Calculated properties

Si₂Ge-back-bonded Ge dangling bond near the interface of SiO₂ with strain-free Si₀.₅Ge₀.₅(001), 1.4 Å into the Si0.5Ge0.5 from interface 1, total charge 0, reaction: Ge• + H2O → Ge-OH + H / r2SCAN (remark: one path at one site in one model; the released atom ends up bonded, not free; more than one step, with one saddle converged; not checked against measurements) / forward energy barrier: 1.57 eV / reverse barrier: 0.84 eV
nitrogen vacancy near the interface of (0001)-oriented GaN with HfO₂, 4.1 Å into the GaN from interface 1, the Ga face, (0001), of GaN against HfO2, total charge +2, reaction: H in the N vacancy → the vacancy + H on a nearby anion / HISS (remark: one path at one site in one model; not checked against measurements) / forward energy barrier: 2.64 eV / reverse barrier: 1.43 eV / ΔE = E_final − E_initial: 1.20 eV
a regular Ga-O bond near the interface of amorphous SiO2 on β-Ga2O3(-201), 0.0 Å into the β-Ga2O3 from interface 1, total charge 0, reaction: Ga-O + H2O → Ga-OH + H-O / HSE06 (remark: one path at one site in one model; the bonds that change differ from those named; not checked against measurements) / forward energy barrier: 0.34 eV / reverse barrier: 0.81 eV / ΔE = E_final − E_initial: -0.48 eV
As dangling bond, one As, one Ga and one In backbond, near the Al₂O₃/In₀.₅Ga₀.₅As(001) interface with As-terminated In₀.₅Ga₀.₅As, 1.3 Å into the In0.5Ga0.5As from interface 1, the upper As-terminated (001) face of In0.5Ga0.5As against Al2O3, total charge 0, reaction: among the atoms of As• + HCl, a step that breaks Al-O and Cl-H and forms As-H, Al-Cl, O-Al, O-Al, Al-O and Al-Cl / r2SCAN+rVV10 (remark: one path at one site in one model; a more direct path may be much lower; may include a change elsewhere in the stack; the start is hardly a minimum; not checked against measurements) / forward energy barrier: 0.02 eV
SiO2 on Si0.75Ge0.25(001) strained to Si, Si dangling bond (backed by two Si and one Ge, a model of the Pb1 centre) near the interface, 1.0 Å into the Si0.75Ge0.25 from interface 1, total charge 0, reaction: Si• + NH3 → Si-NH2 + H / HISS (remark: one path at one site in one model; the bonds that change differ from those named; the released atom ends up bonded, not free; not checked against measurements) / forward energy barrier: 1.89 eV
vacant O site near the boundary between a nitrided SiO₂ film and the polar faces of the 4H polytype of SiC, 0.4 Å into the amorphous SiO2 from interface 1, the Si face, (0001), of 4H-SiC against nitrided SiO2, total charge +1, reaction: Si-H-Si → Si-Si + H on a nearby anion / r2SCAN (remark: one path at one site in one model; not checked against measurements) / forward energy barrier: 1.80 eV / reverse barrier: 1.17 eV / ΔE = E_final − E_initial: 0.63 eV
normal Al-O bond close to the amorphous Al₂O₃/SnO(001) interface, 0.4 Å into the amorphous Al2O3 from interface 1, total charge 0, reaction: Al-O + H2O → Al-OH + H-O / HISS (remark: one path at one site in one model; may include a change elsewhere in the stack; not checked against measurements) / forward energy barrier: 0.32 eV / reverse barrier: 1.37 eV / ΔE = E_final − E_initial: -1.06 eV
Si DB backed by three Si atoms near the Si(001)/HfO₂ interface, 0.7 Å into the Si from interface 2, the lower (001) face of Si against HfO2, total charge 0, reaction: Si• + HF → Si-F + H / RPBE (remark: one path at one site in one model; the released atom ends up bonded, not free; more than one step, with one saddle converged; the reactants have a lower arrangement; a carrier stays in the bands, so the reacting atoms have another charge; not checked against measurements) / forward energy barrier: 0.14 eV
Si dangling bond back-bonded to two Si and one O near the Al₂O₃/Si(001) interface, 0.6 Å into the Si from interface 2, the lower (001) face of Si against Al2O3, total charge 0, reaction: Si-H + H2O → Si-OH + H2 / r2SCAN (remark: one path at one site in one model; not checked against measurements) / forward energy barrier: 1.33 eV / reverse barrier: 1.45 eV / ΔE = E_final − E_initial: -0.11 eV
threefold-coordinated Si with two O and one Ge neighbours near the SiO₂/Ge(001) interface, 1.1 Å into the amorphous SiO2 from interface 2, total charge 0, reaction: Si• + HCl → Si-Cl + H / r2SCAN+rVV10 (remark: one path at one site in one model; not checked against measurements) / forward energy barrier: 0.28 eV
Ge-centred dangling bond with O₂Ge back-bonds near the interface of GeO₂ on Ge(001), model #2, 1.1 Å into the amorphous GeO2 from interface 1, total charge 0, reaction: Ge-H → bare Ge + H on a nearby anion / HSE06 (remark: one path at one site in one model; an end point may not be fully relaxed; not checked against measurements) / forward energy barrier: 1.12 eV
a regular Si-N bond near the interface of Si4O5N2 on Si(001), 0.9 Å into the Si from interface 1, total charge 0, reaction: Si-N + H2 → Si-H + H-N / RPBE (remark: one path at one site in one model; not checked against measurements) / forward energy barrier: 1.31 eV / reverse barrier: 1.89 eV / ΔE = E_final − E_initial: -0.58 eV
V_O near the a-La₂O₃/a-SiO₂ interface, 2.4 Å into the amorphous La2O3 from interface 1, total charge 0, reaction: the O vacancy + H2 → 2 H on its cations / HSE06 (remark: one path at one site in one model; the start was held apart, and is no minimum; a doubtful saddle; no saddle lies above both ends; a lower spin state wasn't relaxed; not checked against measurements) / forward energy barrier: 0.00 eV
regular Ga–O bond near the Al₂O₃/Al₀.₂₅Ga₀.₇₅N(0001) interface, 0.1 Å into the amorphous Al2O3 from interface 1, the Ga face, (0001), of Al0.25Ga0.75N against Al2O3, total charge 0, reaction: Ga-O + H2 → Ga-H + H-O / HSE06 (remark: one path at one site in one model; not checked against measurements) / forward energy barrier: 0.87 eV / reverse barrier: 0.47 eV / ΔE = E_final − E_initial: 0.40 eV
an O vacancy near the interface of amorphous HfO2 on amorphous SiO2 (model 2), 1.2 Å into the amorphous SiO2 from interface 1, total charge 0, reaction: Si-Si + H2 → Si-H + H-Si / r2SCAN (remark: one path at one site in one model; an end point may not be fully relaxed; may include a change elsewhere in the stack; not checked against measurements) / forward energy barrier: 2.43 eV